Compound & Space group & Case & Theory & Remark & Result \\
\hline
monoclinic ordered Si$_{0.5}$Ge$_{0.5}$ & Cm, #8 & -1.6% (001) biaxial strain & PBE & - & strain energy 6.856 meV atom⁻¹; mean in-plane normal stress in the tension-positive convention -3.146 GPa \\
orthorhombic GaAl$_{2}$N$_{3}$ & Immm, #71 & uniaxial strain ∥ [100]: +1.6% & CHGNet 0.3.0+D3(BJ) (machine-learned potential) & - & strain energy 1.859 meV atom⁻¹; uniaxial stress (tension positive) 4.109 GPa \\
ScSnGeSbSe5 & P3m1 & +1% biaxial strain in the (0001) plane & optB88-vdW & doubtful: it includes the strain energy of another functional's geometry & strain energy 1.672 meV atom⁻¹ \\
trigonal ordered Mg$_{0.5}$Zn$_{0.5}$O & P3m1, #156 & uniaxial strain ∥ [0001]: +1.5% & vdW-DF-C09 & - & strain energy 0.587 meV atom⁻¹; uniaxial stress (tension positive) 1.213 GPa \\
InGa3N2As2 & Pm & -0.5% uniaxial strain along [010] & MACE-MPA-0 (machine-learned potential) & - & strain energy 0.111 meV atom⁻¹; uniaxial stress (tension positive) -0.379 GPa \\
In2GaSbAs2 & P3m1 & -1.6% uniaxial strain along [0001] & SevenNet-0 (machine-learned potential) & - & strain energy 1.253 meV atom⁻¹; uniaxial stress (tension positive) -0.832 GPa \\
orthorhombic GeO$_{2}$ (germanium(IV) oxide) & Pccn, #56 & +3% (001) biaxial strain & PBEsol & - & strain energy 10.34 meV atom⁻¹; mean in-plane normal stress in the tension-positive convention 3.721 GPa \\
orthorhombic AuCuSn$_{8}$ & C222, #21 & uniaxial strain ∥ [100]: +2% & MACE-MPA-0 (machine-learned potential) & - & strain energy 1.158 meV atom⁻¹; uniaxial stress (tension positive) 0.725 GPa \\
trigonal LiInTe$_{2}$ (lithium indium ditelluride) & P3m1, #156 & +2.25% (0001) biaxial strain & PBE & - & strain energy 6.201 meV atom⁻¹; mean in-plane normal stress in the tension-positive convention 1.133 GPa \\
tetragonal ordered Ge$_{0.5}$Si$_{0.5}$O$_{2}$ & I$\bar{4}$, #82 & +2.4% (110) biaxial strain & PBEsol & - & strain energy 3.190 meV atom⁻¹; mean in-plane normal stress in the tension-positive convention 1.642 GPa \\
monoclinic PbCd$_{5}$S$_{2}$Se$_{4}$ & Cm, #8 & uniaxial strain ∥ [010]: -0.75% & r2SCAN & - & strain energy 0.252 meV atom⁻¹; uniaxial stress (tension positive) -0.296 GPa \\
Al4HfZrC5 & R3m & -2% biaxial strain in the (0001) plane & PET-MAD-S 1.6 (machine-learned potential) & - & strain energy 14.19 meV atom⁻¹; mean in-plane normal stress in the tension-positive convention -9.921 GPa \\